{"compound": "ordered Cd₀.₂₅Zn₀.₇₅O", "space_group": "P3m1", "method": "PET-OMat-S (machine-learned potential)", "lowest zone-centre optic mode frequency (negative when imaginary) [1/cm]": 50.18}
{"compound": "Sc3Al2InN6", "space_group": "C2/m", "method": "GGA-PBEsol", "lowest zone-centre optic mode frequency (negative when imaginary) [1/cm]": -144.7}
{"compound": "GeIn2STe3", "space_group": "R3m", "method": "DFT-LDA", "lowest zone-centre optic mode frequency (negative when imaginary) [1/cm]": 34.55}
{"compound": "CsRbPb2Cl6", "space_group": "P4/mmm", "method": "PET-MAD-S 1.6 (machine-learned potential)", "lowest zone-centre optic mode frequency (negative when imaginary) [1/cm]": -32.78}
{"compound": "ordered TaAs₀.₅P₀.₅", "space_group": "P6̄m2", "system": "+3% uniaxial strain along [11-20]", "method": "r²SCAN", "lowest zone-centre optic mode frequency (negative when imaginary) [1/cm]": 149.3}
{"compound": "WMoO6", "space_group": "P4mm", "system": "+1.6% uniaxial strain along [100]", "method": "GGA-PBE", "lowest zone-centre optic mode frequency (negative when imaginary) [1/cm]": -383.6}
{"compound": "B₁₃Si₂", "space_group": "R3̄m", "method": "PET-OMAD-S (machine-learned potential)", "lowest zone-centre optic mode frequency (negative when imaginary) [1/cm]": -217.0}
{"compound": "SrMgVO₄", "space_group": "I4mm", "method": "PET-OMat-S (machine-learned potential)", "remark": "doubtful: it relaxed to a cell whose proportions differ from the given one's by over 8%", "lowest zone-centre optic mode frequency (negative when imaginary) [1/cm]": -174.8}
{"compound": "PbLi2Sn", "space_group": "Fm-3m", "method": "PET-OMat-S (machine-learned potential)", "lowest zone-centre optic mode frequency (negative when imaginary) [1/cm]": 16.75}
{"compound": "ordered CdS₀.₅Se₀.₅", "space_group": "P3m1", "method": "PET-OMAD-S (machine-learned potential)", "lowest zone-centre optic mode frequency (negative when imaginary) [1/cm]": 36.25}
{"compound": "TeSe", "space_group": "P4/mmm", "method": "GGA-PBEsol", "lowest zone-centre optic mode frequency (negative when imaginary) [1/cm]": 89.02}
{"compound": "RbBe₂BO₃F₂", "space_group": "R32", "system": "on the lattice of CsBe2BO3F2", "method": "GGA-PBE", "lowest zone-centre optic mode frequency (negative when imaginary) [1/cm]": 56.95, "relative permittivity εr (electronic contribution, averaged over directions)": 2.116, "polarization-averaged long-wavelength refractive index": 1.455, "signed birefringence (nε − nω)": -0.078, "measured": "unstrained RbBe2BO3F2 (R32): size of the birefringence 0.073 (at 694.3 nm)"}
{"compound": "ordered AlP₀.₄As₀.₆", "space_group": "R3m", "method": "GFN1-xTB (tight binding)", "lowest zone-centre optic mode frequency (negative when imaginary) [1/cm]": 41.27}
{"compound": "CoRu", "space_group": "P2/m", "method": "MACE-MPA-0 (machine-learned potential)", "lowest zone-centre optic mode frequency (negative when imaginary) [1/cm]": 83.97}
{"compound": "Sc2InN3", "space_group": "P-3m1", "system": "+2% biaxial strain in the (10-10) plane, other dimensions held", "method": "GGA-PBEsol", "lowest zone-centre optic mode frequency (negative when imaginary) [1/cm]": 68.86, "relative permittivity εr (electronic contribution, averaged over directions)": 9.875, "polarization-averaged long-wavelength refractive index": 3.143}
{"compound": "CsN2", "space_group": "I4/mmm", "method": "PET-OMAD-S (machine-learned potential)", "lowest zone-centre optic mode frequency (negative when imaginary) [1/cm]": 134.8}
{"compound": "HfNbSnO₆", "space_group": "Imm2", "method": "MACE-MPA-0 (machine-learned potential)", "lowest zone-centre optic mode frequency (negative when imaginary) [1/cm]": -127.0}
{"compound": "CuPt-ordered In₀.₅Al₀.₅P", "space_group": "R3m", "method": "GGA-PBE", "lowest zone-centre optic mode frequency (negative when imaginary) [1/cm]": 78.28, "relative permittivity εr (electronic contribution, averaged over directions)": 9.464}
{"compound": "Y₂AlAs₃", "space_group": "P6̄m2", "method": "PET-MAD-S 1.6 (machine-learned potential)", "lowest zone-centre optic mode frequency (negative when imaginary) [1/cm]": 45.30}
{"compound": "indium monoselenide (InSe)", "system": "2D sheet, -2% biaxial strain in its plane", "method": "PET-OMat-S (machine-learned potential)", "lowest zone-centre optic mode frequency (negative when imaginary) [1/cm]": 29.12}
{"compound": "GeCSi4N8", "space_group": "R3m", "method": "PET-OMAD-S (machine-learned potential)", "lowest zone-centre optic mode frequency (negative when imaginary) [1/cm]": 161.8}
{"compound": "CsBaBr₃", "space_group": "Pnma", "method": "GGA-PBEsol", "lowest zone-centre optic mode frequency (negative when imaginary) [1/cm]": 16.36}
{"compound": "CuGaSiO₄", "space_group": "Cc", "method": "SevenNet-l3i5 (machine-learned potential)", "remark": "doubtful: it relaxed to a cell whose proportions differ from the given one's by over 8%", "lowest zone-centre optic mode frequency (negative when imaginary) [1/cm]": 61.14}
{"compound": "lithium orthoantimonate (Li₃SbO₄)", "space_group": "I4/mmm", "system": "+0.8% biaxial strain in the (001) plane", "method": "GGA-PBEsol", "lowest zone-centre optic mode frequency (negative when imaginary) [1/cm]": -111.0, "relative permittivity εr (electronic contribution, averaged over directions)": 4.157, "polarization-averaged long-wavelength refractive index": 2.039, "signed birefringence (nε − nω)": -0.049}
{"compound": "LaSi₂TaO₈", "space_group": "I4̄m2", "system": "at 5 GPa", "method": "GGA-PBEsol", "lowest zone-centre optic mode frequency (negative when imaginary) [1/cm]": 49.74}
{"compound": "zinc-blende ZnS", "system": "+1.5% shear strain between [001] and [110]", "method": "GGA-PBEsol", "lowest zone-centre optic mode frequency (negative when imaginary) [1/cm]": 278.8, "relative permittivity εr (electronic contribution, averaged over directions)": 6.065, "polarization-averaged long-wavelength refractive index": 2.463, "measured": "unstrained ZnS (zincblende, F-43m): electronic permittivity 5; unstrained ZnS (β, F-43m): refractive index 2.3 (300 K)"}
{"compound": "HfCu3", "space_group": "P63/mmc", "method": "GGA-PBEsol", "lowest zone-centre optic mode frequency (negative when imaginary) [1/cm]": -42.46}
{"compound": "InCu₃O₂", "space_group": "R3̄m", "method": "SevenNet-0 (machine-learned potential)", "remark": "doubtful: it relaxed to a cell whose proportions differ from the given one's by over 8%", "lowest zone-centre optic mode frequency (negative when imaginary) [1/cm]": 81.44}
{"compound": "Fe₂Co₂PtNi₃", "space_group": "P4mm", "method": "EAM (force field)", "lowest zone-centre optic mode frequency (negative when imaginary) [1/cm]": 111.8}
{"compound": "TiW₂", "space_group": "Fmmm", "method": "EAM (force field)", "lowest zone-centre optic mode frequency (negative when imaginary) [1/cm]": 100.3}
{"compound": "zirconium silicate (ZrSiO₄)", "space_group": "F4̄3m", "system": "-0.5% biaxial strain in the (110) plane", "method": "DFT-LDA", "lowest zone-centre optic mode frequency (negative when imaginary) [1/cm]": -39.29}
{"compound": "h-BN-type magnesium oxide", "system": "-2.4% biaxial strain in the (11-20) plane", "method": "GGA-PBEsol", "lowest zone-centre optic mode frequency (negative when imaginary) [1/cm]": 285.9, "relative permittivity εr (electronic contribution, averaged over directions)": 3.037, "polarization-averaged long-wavelength refractive index": 1.743, "measured": "unstrained MgO (periclase, Fm-3m): refractive index 1.74 (visible light); unstrained MgO (phase not stated): electronic permittivity 2.95 (optical frequencies)"}